DFT results

compound  space group  case  theory  remark  result
gaseous SiN  -  name: silicon mononitride  PBE0-D3(BJ)//ωB97X-D3(BJ)  -  adiabatic ionization energy 9.93 eV
Cu substituting for Sc at the Σ5 (310)[001] symmetric tilt grain boundary in L12 Al3Sc  -  0.95 solute atoms per nm²  RPBE  not checked against measurements  segregation energy from the same sort of site in bulk Al3Sc (negative if bound) (most stable site) -0.80 eV
AlO* → Al* + O* on Mo(321)  -  -  harmonic transition-state theory on RPBE//rev-vdW-DF2  -  log10 of the forward rate constant in s⁻¹ (200 °C) 3.6; log10 of the forward rate constant in s⁻¹ (300 °C) 5.3; log10 of the forward rate constant in s⁻¹ (400 °C) 6.4; log10 of the backward rate constant in s⁻¹ (300 °C, per site at unit coverages) 6.8
Al on Ga's site with added F near the interface of amorphous SiO2 on amorphous InGaZnO4 (model 2)  -  4.1 Å from interface 1 on the amorphous InGaZnO4 side  r²SCAN  one site in one model; shallow levels aren't counted; includes a wider rearrangement of the stack  stable charge with the Fermi level at the VBM of amorphous InGaZnO4 1 e; stable charge with the Fermi level at the CBM of amorphous InGaZnO4 -1 e
the reaction Mo((CH3)3CN)2(N(CH3)2)(NH)* + H* → Mo((CH3)3CN)2(NH)* + HN(CH3)2* on Mo/N-terminated β-Mo2N(001)  -  -  harmonic transition-state theory on rev-vdW-DF2  this method missed its lab check on barriers; the program warned about an electronic state; the saddle is only one stage's, and another may be higher; DFT didn't follow the whole path  log10 of the forward rate constant in s⁻¹ (200 °C, per site at unit coverages) -5.2; log10 of the forward rate constant in s⁻¹ (300 °C, per site at unit coverages) -2.1; log10 of the forward rate constant in s⁻¹ (400 °C, per site at unit coverages) 0.1; log10 of the backward rate constant in s⁻¹ (300 °C, per site at unit coverages) 2.0
Al2Au  #225  one O atom captured by the Au monovacancy  r²SCAN+rVV10 on rescaled r²SCAN geometries  not checked against measurements  log10 of the vacancies per host atom needed to trap half of the O (100 °C) -28.0; log10 of the vacancies per host atom needed to trap half of the O (400 °C) -15.7; log10 of the vacancies per host atom needed to trap half of the O (800 °C) -10.0
a Ga dangling bond (backed by three N) near the interface of SiO2 on the polar faces of GaN  -  0.6 Å into the GaN from interface 1, the Ga face, (0001), of GaN against SiO2  HISS  one site in one model; shallow levels aren't counted  stable charge with the Fermi level at the VBM of GaN 1 e; stable charge with the Fermi level at the CBM of GaN 0.00 e
buckled-dimer p(2×2) phase of the clean Si0.5Ge0.5 (100) face  -  reaction PH2(tBu) → PH(tBu)* + H* (PH2(tBu) = (tert-butyl)phosphine), in-plane cell area 1.22 nm², pressure of the gas 10 Pa  transition-state theory on r²SCAN+rVV10  this method missed its lab check on sticking probabilities; a lower path may exist; one random arrangement of the alloy  Arrhenius activation energy of the reaction from the adsorbed state (250 °C) 0.79 eV; log10 of the prefactor of the reaction from the adsorbed state in s⁻¹ (250 °C) 12.8; log10 of the rate constant of the reaction from the adsorbed state in s⁻¹ (250 °C) 5.2; log10 of the reverse rate constant in s⁻¹ (250 °C) 2.9; log10 of the forward rate per site in s⁻¹, ignoring the reverse reaction (250 °C) 4.3
Ir  #225  1/2⟨110⟩ edge dislocation with an F interstitial, slip vector 1/2⟨110⟩ on (111), line sense along ⟨112⟩, one defect per 9.4 Å of dislocation length  PBEsol  -  distance from F to its nearest atom (in the bulk) 2 Å; Löwdin charge of F (in the bulk) -0.38 e
BF3* dissociation to BF2* + F* at the (0001) surface of ruthenium  -  -  optB88-vdW//rev-vdW-DF2  not checked against measurements  reaction energy (each species adsorbed separately) 0.56 eV
two-atom system of uncharged Be and Zn in free space  -  lowest electronic state found, relative to the separated-atom limit  scalar-relativistic LDA  not checked against measurements  interaction energy (0.8 Å apart) 54.25 eV; interaction energy (0.9 Å apart) 34.86 eV; interaction energy (1 Å apart) 23.46 eV; interaction energy (1.1 Å apart) 16.31 eV; interaction energy (1.2 Å apart) 11.44 eV; interaction energy (1.3 Å apart) 8.001 eV
amorphous In-Ga-Zn oxide (In:Ga:Zn = 5:1:6)  -  O atom (bonded to 3 In and 1 Zn; 3.24 Å from the defect) at an O vacancy holding one H (charge -1; as H on metal; the missing O was bonded to 1 In, 1 Ga and 1 Zn; nearest metals In at 1.7 Å, In at 2.0 Å, In at 2.3 Å, Zn at 2.3 Å and Zn at 3.7 Å)  r²SCAN  not checked against measurements; a learned potential made the glass; the structure isn't a minimum in HSE06; metals trap two of the electrons, and in HSE06 such forms are almost never as stable as charge +1; without the cell's charged background, about 0.2 eV higher per unit of positive charge; with the core hole its sign may differ  initial-state O 1s binding-energy shift (relative to its element's mean in the defect-free film) -0.21 eV; initial-state O 1s binding-energy shift (relative to the same atom without the defect) -0.09 eV
self-trapped holes (a peroxide at charge +2) in amorphous InGaZnO4  -  mean over sites at the top of the valence band, Fermi level at the conduction band minimum, against the perfect film  HSE06  a learned potential made the glass; not checked against measurements, and a related check on crystals missed  formation energy (charge +2) 3.37 eV
polar orthorhombic (Pca21) Hf0.5Zr0.5O2 with Y on 6.25% of the cation sites and compensating vacancies on 1.56% of the O sites  -  (111) epitaxial film, +3% biaxial strain, alloy modeled by one Hf15Zr15Y2O63 SQS, polarization reversal of 32 formula units along the lowest path found without constraints  HSE06 on r²SCAN+rVV10 geometries  -  calculated band gap (at the transition state) 5.2 eV
Ti(0001) with 7.6 F per nm² on its terrace  -  etch step *TiF + *F → TiF2(g) (the Ti is an adatom, and takes F from the terrace), 1.19 nm² cell  RPBE//r²SCAN+rVV10  not checked against measurements; its electronic state is in doubt; r2SCAN+rVV10's magnetism here may be an artefact; the initial surface has a lower form; the open-shell product is less sure  reaction energy (to the separated products) 3.12 eV
hydroxyl-covered monoclinic ZrO2(-111) with a bridging OH density of 4.5 × 10¹⁴ cm⁻²  -  surface Zr atom (bonded to 6 O, and to S of the adsorbate; 1.8 Å below the adsorbate-free surface's top heavy atom; one of 2 alike) beside reacted H2S (split into SH (on Zr) and H (on O)), at a coverage of 0.75/nm²  r²SCAN+rVV10  other products may be lower  shortest bond length Zr-O 2.06 Å; longest bond length Zr-O 2.22 Å; bond length Zr-S (to the adsorbate) 2.78 Å
the gas-phase dissociative ionization e⁻ + Fe(CO)3(SMe2) → Fe(CO)2(SMe2) + CO⁺ + 2 e⁻  -  -  B2GP-PLYP-D3(BJ)//ωB97X-D3(BJ)  not checked against measurements; a ground state's spin is unsure; spin-contaminated; an electronic state is unsure  thermochemical threshold energy at 0 K 16.07 eV
In2O3 with an amorphous structure  -  O atom (bonded to 4 In; 2.92 Å from the defect) at an O vacancy holding one H (charge +1; as H on metal; the missing O was bonded to 3 In; nearest metals In at 2.1 Å, In at 2.3 Å, In at 3.1 Å, In at 3.7 Å and In at 3.9 Å)  LAK on r²SCAN geometries  such values missed their lab check; a learned potential made the glass; includes a lasting rearrangement of the glass  quadrupole coupling C_Q of ¹⁷O -3.10 MHz
bare GaN(10-10)  -  Cl atom (in Cl3Hf; bonded to Hf) of the adsorbed product of the step HfCl4 → HfCl3* + Cl*, coverage 1.01 per nm²  r²SCAN+rVV10  the product may have lower forms  bond length Cl-Hf 2.31 Å; height above the adsorbate-free surface's top heavy atom 3.2 Å
quartz (O2Si)  #154  B–F complex (B_Si–F_O), charge -1, spin 1/2, about C1 symmetry, nucleus: Si with 3 O at 1.65 Å, with the most spin  PBEsol on HSE06 geometries  this charge is never the stable one; the isotropic part lacks core polarization  isotropic ²⁹Si hyperfine coupling a -1483 MHz; axial ²⁹Si hyperfine coupling b (A∥ = a + 2b) -50.5 MHz
the asymmetric 38.2° tilt grain boundary about [111], (0 1 -1)/(-5 8 -3) in fcc Cu  -  -  r²SCAN  -  excess volume per area 0.27 Å; shortest Cu-Cu distance 2.31 Å
two-atom system of uncharged He and Ba in free space  -  energy: CM frame, scattering: classical, potential: repulsive part, state: lowest found  scalar-relativistic PBE0  not checked against measurements  momentum-transfer cross section (at 100 eV) 2.04 Å²; momentum-transfer cross section (at 300 eV) 1.01 Å²; momentum-transfer cross section (at 1000 eV) 0.394 Å²; momentum-transfer cross section (at 3000 eV) 0.147 Å²
D019 Al3Y  P63/mmc  r2SCAN structure  r²SCAN+SOC + Boltzmann transport with a constant mean free path  the same calculation in r2SCAN missed its lab check; so anisotropic that a polycrystal's value can lie far from the mean  ordinary weak-field Hall coefficient at 295 K (negative if electron-like) (field along a) 2.51 ×10⁻¹⁰ m³/C; ordinary weak-field Hall coefficient at 295 K (negative if electron-like) (field along c) 0.108 ×10⁻¹⁰ m³/C; ordinary weak-field Hall coefficient at 295 K (negative if electron-like) (averaged over directions) 1.71 ×10⁻¹⁰ m³/C
gas-phase dissociative ionization e⁻ + CuCl(C2Me2) → CuCl⁺ + MeC≡CMe + 2 e⁻  -  C2Me2: 2-butyne  r²SCAN-D4//ωB97X-D3(BJ)  not checked against measurements  thermochemical threshold energy at 0 K 11.97 eV